Calculated properties

formula  space group  case  theory  remark  overall reaction energy per atom removed [eV]
fluorinated α-Al2O3(0001), with 15.3 F per nm²  -  reaction Al* + 3 F* + 2 Al(CH3)3(g) → Al vacancy + 3 AlF(CH3)2(g) at a top Al atom (originally bonded to 3 O and 3 F), 1.37 nm² cell  RPBE//r2SCAN+rVV10  r2SCAN+rVV10 missed its lab check on which materials etch  1.87
amorphous AlF3  -  reaction Al* + 3 F* + 3 SiI4(g) → Al vacancy + AlI3(g) + 3 SiFI3(g) at a top Al atom (originally bonded to 5 F), 1.39 nm² cell  ωB97M-V//r2SCAN+rVV10  r2SCAN+rVV10 missed its lab check on which materials etch; one site of one small amorphous model  3.44
GaF3 (bulk)  R-3c  etch reaction GaF3(s) + 3 HNMe2(g) → Ga(NMe2)3(g) + 3 HF(g)  RPBE//r2SCAN+rVV10  only r2SCAN+rVV10 has a lab check's verdict  3.03
six-coordinated surface site of ScF3(100)  -  reaction Sc* + 3 F* + 2 Sn(acac)2(g) → Sc vacancy + ScF(acac)2(g) + 2 SnF(acac)(g) at a top Sc atom (originally bonded to 6 F), A = 1.62 nm² per surface cell  HSE06-D3(BJ)//r2SCAN+rVV10  r2SCAN+rVV10 missed its lab check on which materials etch; includes a rearrangement of the surface; the vacancy's form may be peculiar to r2SCAN+rVV10  3.38
bulk ZrF4  C2/c  etch reaction ZrF4(s) + 2 CO(g) → ZrF4(CO)2(g)  HSE06-D3(BJ)//r2SCAN+rVV10  only r2SCAN+rVV10 has a lab check's verdict  1.76
In2O3 (bulk)  Ia-3  etch reaction 1/2 In2O3(s) + 3 HCl(g) + DME(g) → InCl3(DME)(g) + 1.5 H2O(g) (DME = 1,2-dimethoxyethane)  ωB97M-V//r2SCAN+rVV10  only r2SCAN+rVV10 has a lab check's verdict; the last uptake includes an O atom's return to its site  -1.46
Cl-covered monoclinic HfO2(-111), 9.2 Cl atoms/nm²  -  reaction Hf* + 4 Cl* + 3 Hhfac(g) → Hf vacancy + HfCl(hfac)3(g) + 3 HCl(g) at a top Hf atom (originally bonded to 4 O and 3 Cl), A = 1.31 nm² per surface cell  r2SCAN+rVV10  this method missed its lab check on which materials etch; includes the strain of a crowded layer; may include a rearrangement of the surface  0.45
ZnO (bulk)  P63mc  etch reaction ZnO(s) + 2 HCl(g) + NMe3(g) → ZnCl2(NMe3)(g) + H2O(g)  RPBE//r2SCAN+rVV10  only r2SCAN+rVV10 has a lab check's verdict  -1.44